Calculated properties

At the DFT-r2SCAN level, BaAl2Ga2O7 (P63/m, No. 176) shows a single-crystal elastic constant C33 of 317.6 GPa, a single-crystal elastic constant C44 of 76.85 GPa, a BaGa4O7–BaAl4O7 mixing energy (P63/m endmembers as reference) of 17.41 meV/atom, a Voigt-Reuss-Hill Poisson ratio ν_VRH of 0.287, a longitudinal sound velocity vl (polycrystalline) of 7.298 km/s and a polycrystalline transverse sound velocity of 3.991 km/s.
According to DFT-PBEsol, a vanadium dopant on a silicon site in Ti5Si3 (pentatitanium trisilicide) (P63/mcm, No. 193) (1 out of 12) has an electronic DOS in a window of about ±0.4 eV centered on the Fermi energy of 0.797 states/eV per atom.
At the MGGAC level, the (110) surface of SrMgGe3 (Cmcm, No. 63) (8.5 Å thick film) shows an electronic DOS in a window of about ±0.2 eV centered on the Fermi energy of 0.277 states/eV per atom.
At the DFT-PBEsol level, Ag2ZnAsSe3S (P1, No. 1) shows a volume of 24.0 Å3/atom.
At the DFT-PBEsol level, the (10-11) surface of Ag7In6 (R-3m, No. 166) (4.8 Å thick film) shows an electronic DOS in a window of about ±0.2 eV centered on the Fermi energy of 0.491 states/eV per atom.
According to DFT (LDA), a two-dimensional (2D) nanosheet of CdBr2 (cadmium(II) bromide) (R-3m, No. 166) (layer count 1) has an energy of cleavage of 0.21 J/m^2.
According to HSE12s, MgYAgAu (I4/mmm, No. 139) has an electronic DOS in a window of about ±0.4 eV centered on the Fermi energy of 0.453 states/eV per atom, a highest phonon frequency at q = 0 for the cell used in the calculation of 210.7 cm⁻¹ and a MgYAu2–MgYAg2 mixing energy (P4/mmm endmembers as reference) of -10.51 meV/atom.
According to optB88-vdW, the (010) surface of LuH2O2Cl (P21/m, No. 11) (5.2 Å thick film) has an ionization energy of 7.38 eV.
According to DFT-HSE06, a scandium dopant on a titanium site (ScTi) in ZrTiPd2Cu2Al2 (P-4m2, No. 115) (1 out of 4) has an electronic DOS in a window of about ±0.4 eV centered on the Fermi energy of 0.356 states/eV per atom.
According to vdW-DF3-opt2, the (100) surface of ZrTaSi (P4/nmm) (3.8 Å film) has a work function φ of 4.02 eV.
According to r²SCAN+SOC, the (0001) surface of Hf6In2N (P-3m1, No. 164) (15.3 Å thick film) (remark: doubtful: it includes the strain energy of another functional's geometry) has a surface energy γ of 1.88 J/m^2.
According to DFT-PBEsol, a zinc dopant on a copper site (ZnCu) in Pt2CuAl (Pmmm, No. 47) (1 out of 8) (remark: doubtful) has an energy of substitution of -0.56 eV.